With LAK on r2SCAN geometries, we obtain for an In atom (bonded to 5 O at 2.06 to 2.23 Å) in amorphous InGaZnO4 of low density (4.75 g/cm³) (defect-free, quenched sample 2) (remark: such values missed their lab check, which had only other elements; a learned potential made the glass) a quadrupole coupling C_Q of ¹¹⁵In of -160 MHz.

With r2SCAN+rVV10, we obtain for octafluorocyclobutane adsorbed on bare Si(100), with buckled dimers (p(2×2)) (coverage 0.85 per nm², intact) (remark: this method missed its lab check; at best metastable, as a reacted form is lower in r2SCAN+rVV10) an adsorption energy (negative if bound) of -0.39 eV.

With PBEsol ΔSCF on r2SCAN+rVV10 geometries, we obtain for an F atom (in F5Mo; bonded to Mo; accepting an H bond from O; one of 4 alike) of the adsorbed product of the step O-H* + MoF6 → O-MoF5* + HF on hydroxyl-terminated α-Al₂O₃(0001) at a bridging OH coverage of 15.3 nm⁻² (adsorbate coverage of 0.73 per nm²) (remark: its lab check passed, but had no case like this; the product may have lower forms; less sure, as electrons probably drifted into a level that the hole pulls down) a core-level F 1s binding energy (from the vacuum level of the adsorbate-free surface, calibrated to one measured line) of 689.82 eV.

Calculations on the dissociation of adsorbed AlH₂(CH₂CHCH₂) into adsorbed AlH(CH₂CHCH₂) and H on the Al/Rh-terminated RhAl(110) surface with harmonic transition-state theory on r2SCAN+rVV10//rev-vdW-DF2 (remark: the same calculation in rev-vdW-DF2 missed its lab check on barriers) yield a log10 of the forward rate constant in s⁻¹ (200 °C) of 12.8, a log10 of the forward rate constant in s⁻¹ (300 °C) of 12.8, a log10 of the forward rate constant in s⁻¹ (400 °C) of 12.9, a log10 of the backward rate constant in s⁻¹ (300 °C, per site at unit coverages) of 12.0 and a log10 of the reaction probability per collision from the gas (300 °C) of 0.0.

Calculations on a (001)-oriented TiO₂/GeO₂ superlattice in the rutile structure (alternating 5 and 1 cation layers, zero stress, space group C2/m, ideal rutile axes with a ≤ b) with GGA-PBEsol (remark: the same calculation in PBEsol on the r2SCAN+rVV10 structure missed its lab check) yield an optical permittivity along a of 6.62, an optical permittivity along b of 6.62 and an optical permittivity along c of 7.95.

Calculations on the reactant complex of the gas-phase reaction CoCp(CO) + Si(CH3)(OSiH3)3 → Co(Si(OSiH3)3)(CH3)Cp(CO) (triplet; second reactant: a molecular model of a methyl; surface modeled: a low-k organosilicate) with PBE0-D3(BJ)//ωB97X-D3(BJ) (remark: not checked against measurements) yield an enthalpy at 298 K relative to the separated reactants of -34.3 kJ/mol.

Calculations on nitrogen substituting for oxygen in amorphous indium gallium oxide with In:Ga = 1:1 (at an O site with original Ga–O bonds of 1.82 and 2.01 Å and In–O bonds of 2.16 and 2.20 Å) with HISS (remark: a learned potential made the glass; not checked against measurements, and a related check on crystals missed; a single hole may be bound too weakly; one site in one model; includes a lasting rearrangement of the glass) yield a transition level below conduction band (0/-1) of 0.84 eV and a transition level above valence band (0/-1) of 2.73 eV.

Calculations on the gas-phase reaction InH3(SMe2) → InH3 + Me2S with a collision-limit estimate on PBE0-D3(BJ) (remark: not checked against measurements) yield a log10 of an upper bound on the high-pressure rate constant in s⁻¹ (200 °C) of 9.1, a log10 of an upper bound on the high-pressure rate constant in s⁻¹ (300 °C) of 10.3 and a log10 of an upper bound on the high-pressure rate constant in s⁻¹ (400 °C) of 11.2.

Calculations on Mn on the Ga site in α-Ga₂O₃ [R3̄c] (Δμ_i = 0 for all elements, relative to the elemental phases) with rev-vdW-DF2 with HSE06 band edges (remark: not checked against measurements) yield a formation energy with Fermi level in mid gap of -0.29 eV and a most stable charge with Fermi level in mid gap of 1 e.

With rev-vdW-DF2, we obtain for the elementary step CH₃CH₂C(O)CHCHCHCH* + * → CH₃CH₂C(O)CCHCHCH* + H* on Co(0001) (remark: not checked against measurements) a reaction energy (each species adsorbed separately) of -0.16 eV.

Calculations on the second intermediate species in hydrolytic Si–N bond scission aided by H₃PO₄ in Si(NH₂)(OH)₂-N(SiH₃)₂ (a molecular model of silicon nitride) in aqueous medium (3 further explicit waters, etchant at 1 mol/L, associative path; at this point: adduct) with ωB97M-V/SMD//B3LYP-D4 yield a Si-N Wiberg bond order (bond to the leaving group) of 0.67, an intrinsic atomic orbital charge on the central Si of 1.80 e and an intrinsic atomic orbital charge on the leaving N of -1.34 e.

Calculations on Ti-doped m-HfO₂ (P21/c), 18.8 cat% Ti (zero pressure, one Hf₂₆Ti₆O₆₄ SQS) with r2SCAN+rVV10 yield a mean static permittivity (at fixed strain) of 20.4, a lowest principal static permittivity (at fixed strain) of 15.9, a middle principal static permittivity (at fixed strain) of 21.3 and a highest principal static permittivity (at fixed strain) of 24.0.

With HSE06-D3(BJ)//r2SCAN+rVV10, we obtain for the reaction [C5H7O2]* + WCl5 → Cl* + [C5H7O2]WCl4 at a full inhibitor layer of acetylacetone (enol) (bound by Hacac + NH2* → C5H7O2* + NH3; 3.4 per nm²) on amorphous Si₃N₄ surface with 4.3 NH₂ nm⁻² and 4.3 NH nm⁻² (cell footprint 1.16 nm²) (remark: not checked against measurements; its edge-sharing tetrahedra may be unusually reactive; one patch of a glass that a learned potential made; the slab has a lower form) a reaction energy (from the separated reactants to the adsorbed products) of 0.13 eV and a reaction energy (from the separated reactants to the separated products) of -0.85 eV.

With harmonic transition-state theory on RPBE//rev-vdW-DF2, we obtain for the reaction (Cp)* → CHCHCHCHCH* on Ni/Si-terminated NiSi(111) a log10 of the forward rate constant in s⁻¹ (200 °C) of -4.0, a log10 of the forward rate constant in s⁻¹ (300 °C) of -1.0, a log10 of the forward rate constant in s⁻¹ (400 °C) of 1.1 and a log10 of the backward rate constant in s⁻¹ (300 °C) of 2.7.

Calculations on (cyclopentadienyl)tris(dimethylamido)hafnium adsorbed on a full inhibitor layer of 1-hexyne (bound by BuCCH → C6H9* + ½ H2; 6.3 per nm²), less one molecule per cell, on clean Ru(0001) (surface cell area 1.57 nm², p = 10 Pa) with transition-state theory on r2SCAN+rVV10 (remark: not checked against measurements; with estimated vibrations) yield a log10 of the equilibrium fractional coverage by the intact molecule, ignoring reactions (250 °C) of -10.4.

With harmonic transition-state theory on rev-vdW-DF2, we obtain for the reaction Ta(CH3O)* → Ta* + CH3O* on Si-terminated TaSi2(10-12) (remark: this method missed its lab check on barriers; the saddle has no imaginary mode on a rigid slab; the barrier may be too low, as DFT didn't follow the whole path) a log10 of the forward rate constant in s⁻¹ (200 °C) of -7.7, a log10 of the forward rate constant in s⁻¹ (300 °C) of -4.4, a log10 of the forward rate constant in s⁻¹ (400 °C) of -2.0 and a log10 of the backward rate constant in s⁻¹ (300 °C, per site at unit coverages) of 6.1.

With RPBE//r2SCAN+rVV10, we obtain for the removal of one surface atom as YCl3(g) on initially bare bixbyite Y2O3(111), after replacing 3.1 O per nm² by 2 Cl each (1.94 nm² cell) (remark: not checked against measurements; a rebuilt layer, which a real surface needn't reach; an upper bound) a removal energy (at the easiest site found, with any ligands taken from the surface) of 4.43 eV.

Calculations on the reaction AlEt3 → AlEt2* + Et* (AlEt3 = triethylaluminium) on clean Cu(111) (cell footprint 0.88 nm²) with optB88-vdW//r2SCAN+rVV10 (remark: r2SCAN+rVV10 missed its lab check on barriers; crowded by its periodic images) yield an activation barrier (from the adsorbed state) of 0.19 eV and a transition-state energy (relative to the separated reactants) of -0.91 eV.

With rev-vdW-DF2, we obtain for the P2(a) → 2 P(a) step on an Al₃Ta(110) slab with Al termination (remark: the barrier may be too low, as DFT didn't follow the whole path) a P-P distance in the transition state (breaking bond) of 2.91 Å, a magnitude of the transition state's imaginary frequency (rigid slab) of 119 cm-1, a net Bader charge on the adsorbate in the transition state of -3.24 e and a zero-point correction to the forward barrier of -0.03 eV.

With HSE, we obtain for tetragonal (P42/nmc) ZrO2 with Al on 6.25% of the cation sites and W on 3.12% of the cation sites (stress-free, one quasi-random Zr29Al2WO64 cell) (remark: not checked against measurements; the tetragonal cell is distorted, and is tetragonal only on average) a shortest edge of the pseudocubic cell of 5.065 Å, a middle edge of the pseudocubic cell of 5.074 Å and a longest edge of the pseudocubic cell of 5.259 Å.

Calculations on an isolated pair of neutral Sb and Hg atoms (lowest electronic state found, classical scattering by the repulsive part of the potential, by centre-of-mass energy) with scalar-relativistic CCSD(T) (remark: not checked against measurements) yield a momentum-transfer cross section (at 100 eV) of 5.87 Å² and a momentum-transfer cross section (at 300 eV) of 3.91 Å².

Calculations on PhSH adsorbed on hydroxylated monoclinic ZrO2(-111), with 4.5 bridging OH per nm² (coverage 0.75 per nm², reacted: split into C6H5S (on Zr) and H (on O), 1 S-H bond opened) with ωB97M-V//r2SCAN+rVV10 (remark: not checked against measurements; other products may be lower) yield a reactive adsorption energy from the gas (negative if exothermic) of -1.58 eV.

With PBE0-D3(BJ)//ωB97X-D3(BJ), we obtain for the gas-phase insertion Si(CH3)3(N(CH3)2) + SiF2 → CH3N(CH3)Si(CH3)2SiF2CH3 a reaction enthalpy at 298 K of -149.7 kJ/mol.

Calculations on the elementary step SiH₂SiH₂_ads → 2 SiH₂_ads at the Si-terminated tetragonal WSi₂(112) surface with optB88-vdW//rev-vdW-DF2 (remark: the same calculation in rev-vdW-DF2 missed its lab check) yield an activation barrier from the adsorbed reactant of 0.93 eV.